Calculated properties

Formula & Theory & Remark & Result \\
\hline
amorphous arsenic-tellurium-selenium (47 at.% As, 37 at.% Te and 16 at.% Se) & r2SCAN+rVV10 & a learned potential made the glass & mass density 5.111 g/cm3; elastic modulus (E) 18.7 GPa; CN_avg 2.50; bond length averaged over all bonds 2.572 Å; formation energy E_f 0.0775 eV atom⁻¹ \\
amorphous antimony-tellurium (11 at.% Sb and 89 at.% Te) & r2SCAN+rVV10 & a learned potential made the glass & mass density 5.867 g/cm3; elastic modulus (E) 20.3 GPa; CN_avg 2.37; bond length averaged over all bonds 2.875 Å; formation energy E_f 0.0941 eV atom⁻¹ \\
a-Al20.4Hf13Zr5.9O45.5N15.2 & r2SCAN+rVV10 & a learned potential made the glass & mass density 6.040 g/cm3; elastic modulus (E) 160 GPa; average number of nearest neighbors per cation 5.13; bond length averaged over all bonds 1.993 Å; formation energy E_f -2.93 eV atom⁻¹ \\
a-Si26Ti7.3O66.7 & r2SCAN+rVV10 & a learned potential made the glass & mass density 2.462 g/cm3; elastic modulus (E) 60.7 GPa; average number of nearest neighbors per cation 4.12; bond length averaged over all bonds 1.670 Å; formation energy E_f -3.02 eV atom⁻¹ \\
amorphous Si91B9 oxide & r2SCAN+rVV10 & a learned potential made the glass & mass density 2.185 g/cm3; elastic modulus (E) 64.2 GPa; average number of nearest neighbors per cation 3.92; bond length averaged over all bonds 1.602 Å; formation energy E_f -2.94 eV atom⁻¹ \\
nickel-zirconium metallic glass (61 at.% Ni and 39 at.% Zr) & DFT-r2SCAN & a learned potential made the glass & mass density 7.904 g/cm3; CN_avg 11.9; bond length averaged over all bonds 2.761 Å; formation energy E_f -0.340 eV atom⁻¹ \\
a-In16.6Ga15.5Sn6.6O61.3 & r2SCAN+rVV10 & a learned potential made the glass & mass density 6.269 g/cm3; elastic modulus (E) 118 GPa; average number of nearest neighbors per cation 5.29; bond length averaged over all bonds 2.048 Å; formation energy E_f -1.86 eV atom⁻¹ \\
a-Si34.8Ca1.8O47.6N15.9 & r2SCAN+rVV10 & a learned potential made the glass & mass density 2.503 g/cm3; elastic modulus (E) 108 GPa; average number of nearest neighbors per cation 4.06; bond length averaged over all bonds 1.711 Å; formation energy E_f -2.43 eV atom⁻¹ \\
a-Si21.1Al19.5O35.7N23.8 & r2SCAN+rVV10 & a learned potential made the glass & mass density 2.956 g/cm3; elastic modulus (E) 163 GPa; average number of nearest neighbors per cation 4.18; bond length averaged over all bonds 1.767 Å; formation energy E_f -2.24 eV atom⁻¹ \\
a-Al21.5Ba10.3Si7.7La3.4O44.4N12.5 & r2SCAN+rVV10 & a learned potential made the glass & mass density 4.013 g/cm3; elastic modulus (E) 88.0 GPa; average number of nearest neighbors per cation 5.01; bond length averaged over all bonds 2.209 Å; formation energy E_f -2.80 eV atom⁻¹ \\
Ni4B metallic glass & DFT-r2SCAN & a learned potential made the glass & mass density 8.466 g/cm3; CN_avg 11.9; bond length averaged over all bonds 2.375 Å; formation energy E_f -0.0566 eV atom⁻¹ \\
a-Al14.3Ti13.6Hf7.9O64.3 & r2SCAN+rVV10 & a learned potential made the glass & mass density 5.068 g/cm3; elastic modulus (E) 140 GPa; average number of nearest neighbors per cation 5.39; bond length averaged over all bonds 1.944 Å; formation energy E_f -3.36 eV atom⁻¹ \\
a-Hf20.5La15.4O64.1 & r2SCAN+rVV10 & a learned potential made the glass & mass density 7.984 g/cm3; elastic modulus (E) 106 GPa; average number of nearest neighbors per cation 6.64; bond length averaged over all bonds 2.293 Å; formation energy E_f -3.76 eV atom⁻¹ \\
a-Si33.3Ti2.5O49.4N14.8 & a learned potential & - & mass density 2.503 g/cm3; atomic number density 73.44 atoms/nm³; coordination number averaged over all cations 4.031 \\
amorphous arsenic-antimony-selenium (35 at.% As, 25 at.% Sb and 40 at.% Se) & a learned potential & - & mass density 4.922 g/cm3; atomic number density 33.59 atoms/nm³; ⟨CN⟩ 2.717 \\
amorphous Mo71Ir29 & DFT-r2SCAN & a learned potential made the glass & mass density 13.13 g/cm3; CN_avg 12.5; bond length averaged over all bonds 2.837 Å; formation energy E_f 0.0824 eV atom⁻¹ \\
a-Si20B6Al4.9Ti4.2O64.9 & r2SCAN+rVV10 & a learned potential made the glass & mass density 2.331 g/cm3; elastic modulus (E) 60.9 GPa; average number of nearest neighbors per cation 3.90; bond length averaged over all bonds 1.633 Å; formation energy E_f -2.94 eV atom⁻¹ \\
amorphous Mo58Cu23Zr19 & DFT-r2SCAN & a learned potential made the glass & mass density 8.897 g/cm3; CN_avg 12.5; bond length averaged over all bonds 2.871 Å; formation energy E_f 0.222 eV atom⁻¹ \\
amorphous Hf63La37 oxide & r2SCAN+rVV10 & a learned potential made the glass & mass density 8.139 g/cm3; elastic modulus (E) 114 GPa; average number of nearest neighbors per cation 6.49; bond length averaged over all bonds 2.256 Å; formation energy E_f -3.76 eV atom⁻¹ \\
amorphous La84Zr16 oxynitride with 49% N & r2SCAN+rVV10 & a learned potential made the glass & mass density 5.963 g/cm3; elastic modulus (E) 74.9 GPa; average number of nearest neighbors per cation 5.46; bond length averaged over all bonds 2.427 Å; formation energy E_f -2.53 eV atom⁻¹ \\
a-In17.8Ga14.3Sn6.6O61.3 & r2SCAN+rVV10 & a learned potential made the glass & mass density 6.286 g/cm3; elastic modulus (E) 106 GPa; average number of nearest neighbors per cation 5.28; bond length averaged over all bonds 2.052 Å; formation energy E_f -1.85 eV atom⁻¹ \\
amorphous germanium-antimony-tellurium-selenium (10 at.% Ge, 48 at.% Sb, 27 at.% Te and 15 at.% Se) & r2SCAN+rVV10 & a learned potential made the glass & mass density 5.718 g/cm3; elastic modulus (E) 24.4 GPa; CN_avg 2.81; bond length averaged over all bonds 2.789 Å; formation energy E_f 0.00702 eV atom⁻¹ \\
a-Sn21.3Mg11.8Zn6.3O60.6 & r2SCAN+rVV10 & a learned potential made the glass & mass density 5.671 g/cm3; elastic modulus (E) 123 GPa; average number of nearest neighbors per cation 5.30; bond length averaged over all bonds 2.045 Å; formation energy E_f -2.01 eV atom⁻¹ \\
a-Si23B8.1Al4.2O64.6 & r2SCAN+rVV10 & a learned potential made the glass & mass density 2.181 g/cm3; elastic modulus (E) 58.8 GPa; average number of nearest neighbors per cation 3.78; bond length averaged over all bonds 1.588 Å; formation energy E_f -2.88 eV atom⁻¹ \\
amorphous germanium-silicon-arsenic-selenium (18 at.% Ge, 19 at.% Si, 23 at.% As and 40 at.% Se) & r2SCAN+rVV10 & a learned potential made the glass & mass density 4.084 g/cm3; elastic modulus (E) 26.8 GPa; CN_avg 2.96; bond length averaged over all bonds 2.398 Å; formation energy E_f -0.147 eV atom⁻¹ \\
amorphous germanium-arsenic-selenium (44 at.% Ge, 18 at.% As and 38 at.% Se) & r2SCAN+rVV10 & a learned potential made the glass & mass density 4.805 g/cm3; elastic modulus (E) 34.2 GPa; CN_avg 3.08; bond length averaged over all bonds 2.469 Å; formation energy E_f -0.0600 eV atom⁻¹ \\
iron-cobalt-boron-phosphorus metallic glass (55 at.% Fe, 18 at.% Co, 8 at.% B and 19 at.% P) & DFT-r2SCAN & a learned potential made the glass & mass density 7.199 g/cm3; CN_avg 11.8; bond length averaged over all bonds 2.490 Å; formation energy E_f -0.120 eV atom⁻¹ \\
cobalt-aluminum-tantalum-chromium metallic glass (60 at.% Co, 20 at.% Al, 11 at.% Ta and 9 at.% Cr) & DFT-r2SCAN & a learned potential made the glass & mass density 8.695 g/cm3; CN_avg 12.6; bond length averaged over all bonds 2.616 Å; formation energy E_f -0.00798 eV atom⁻¹ \\
tungsten-silicon metallic glass (76 at.% W and 24 at.% Si) & DFT-r2SCAN & a learned potential made the glass & mass density 15.77 g/cm3; CN_avg 12.4; bond length averaged over all bonds 2.813 Å; formation energy E_f 0.189 eV atom⁻¹ \\
amorphous gallium-arsenic-sulfur (18 at.% Ga, 29 at.% As and 53 at.% S) & r2SCAN+rVV10 & a learned potential made the glass & mass density 3.455 g/cm3; elastic modulus (E) 27.2 GPa; CN_avg 2.80; bond length averaged over all bonds 2.314 Å; formation energy E_f -0.304 eV atom⁻¹ \\
a-Si20.7La13.4Zn2.2O63.7 & r2SCAN+rVV10 & a learned potential made the glass & mass density 4.202 g/cm3; elastic modulus (E) 73.9 GPa; average number of nearest neighbors per cation 5.17; bond length averaged over all bonds 2.100 Å; formation energy E_f -3.25 eV atom⁻¹ \\
amorphous germanium-silicon-arsenic-selenium (10 at.% Ge, 12 at.% Si, 29 at.% As and 49 at.% Se) & r2SCAN+rVV10 & a learned potential made the glass & mass density 4.073 g/cm3; elastic modulus (E) 17.6 GPa; CN_avg 2.73; bond length averaged over all bonds 2.390 Å; formation energy E_f -0.163 eV atom⁻¹ \\